Compound, System, Method, Remark, Bader charge of the Hf atom [e], Total ligand charge from Bader analysis [e], Displacement of the Hf atom toward the vacuum [Å], "Shortest Hf-surface bond distance, d_min [Å]", Number of bonds still linking the Hf atom to the surface
"fluorinated monoclinic HfO2(-111), with 18.3 F per nm²", "top Hf atom (originally bonded to 6 F; already out on the surface, 6.3 Å from its lattice site) carrying 1 PMe3, in a rebuilt form of the surface, 1.31 nm² cell", r2SCAN+rVV10, "a state may be metastable; the surface has many rebuilt forms, and lower ones may exist; the surface is metastable, as it has a lower form", 2.77, 0.26, -0.14, 2.07, 3